DFT results

Task: estimate the HSE06 on r2SCAN geometries result for a Zn atom (bonded to 5 O; to 4 O without the defect; 3.68 Å from the defect) at an O vacancy holding two H (charge +2; as one H on metal and a hydroxyl; the missing O was bonded to 2 In, 1 Ga and 1 Zn; nearest metals Ga at 1.9 Å, Zn at 2.1 Å, In at 2.3 Å, In at 2.5 Å and Zn at 3.3 Å) in amorphous InGaZnO₄ quenched at 3 K/ps (remark: such values missed their lab check; a learned potential made the glass).
Answer: ⁶⁷Zn quadrupole coupling C_Q (eQV_zz/h) 32.0 MHz

Task: estimate the LAK on r2SCAN geometries result for a Zn atom (bonded to 4 O; 3.17 Å from the defect) at an O vacancy holding one H (charge -1; as H on metal; the missing O was bonded to 2 In and 2 Zn; nearest metals Zn at 1.6 Å, In at 1.9 Å, Zn at 2.3 Å, In at 2.8 Å and Zn at 3.5 Å) in amorphous oxide with a metal composition of In:Ga:Zn = 1:1:2 (remark: such values missed their lab check; a learned potential made the glass; metals trap two of the electrons, and in HSE06 such forms are almost never as stable as charge +1).
Answer: ⁶⁷Zn quadrupole coupling C_Q (eQV_zz/h) 33.5 MHz

Q: What does r²SCAN give for a Zn atom (bonded to 4 O; 3.12 Å from the defect) at interstitial H (charge -1; as a hydroxyl; nearest metals Ga at 2.3 Å, Zn at 2.4 Å, Zn at 2.5 Å, Zn at 2.6 Å and Zn at 2.6 Å) in amorphous oxide with a metal composition of In:Ga:Zn = 1:3:6 (remark: such values missed their lab check; a learned potential made the glass; metals trap two of the electrons, and in HSE06 such forms are almost never as stable as charge +1; includes a lasting rearrangement of the glass)?
A: The ⁶⁷Zn quadrupole coupling C_Q (eQV_zz/h) is 18.4 MHz and the EFG asymmetry parameter η is 0.22.

Q: What does r²SCAN give for a Zn atom (bonded to 4 O; 2.99 Å from the defect) at an O vacancy (charge +2; the missing O was bonded to 2 In and 2 Zn; nearest metals Zn at 1.8 Å, Zn at 2.4 Å, In at 2.6 Å, Zn at 2.6 Å and In at 2.7 Å) in amorphous InZnO_x (In/Zn = 1/3) (remark: such values missed their lab check; a learned potential made the glass)?
A: The ⁶⁷Zn quadrupole coupling C_Q (eQV_zz/h) is 18.6 MHz and the EFG asymmetry parameter η is 0.71.